Simulation summary

ordered In0.75Ga0.25As (P3m1) was studied in PBE+D4 (remark: doubtful: it includes the strain energy of another functional's geometry), where its formation energy equals -0.17 eV per atom. Within PBE+D3(BJ), a 2D form of W2MoS3Se3 (Cm) (1 layer) (remark: doubtful) is found to have an electron affinity of 3.83 eV. TiSnS2Se2 (Cm) was studied in DFT-LDA (remark: doubtful: it includes the strain energy of another functional's geometry), where its formation energy equals -0.79 eV per atom. chalcopyrite cadmium silicon arsenide was studied in r2SCAN meta-GGA, where its volume equals 23.9 Å³ per atom. Within DFT (PBE), the MnCoSi (001) surface (Pnma) (6.8 Å film) (remark: doubtful: it includes the strain energy of another functional's geometry) is found to have a surface energy of 2.51 J/m². PtNi3Al4 (Cmmm) was studied in DFT (PBEsol), where its lowest optical phonon at the zone centre (negative if imaginary) equals 96.74 cm⁻¹. Within DFT-LDA, the dhcp cobalt (0001) surface (P63/mmc) (18.2 Å film) is found to have a magnetic moment of 1.61 μB per atom. Within AM05, the ordered Na2S0.5Se0.5 (101) surface (P4/mmm) (3.8 Å film) is found to have a calculated band gap of 2.57 eV.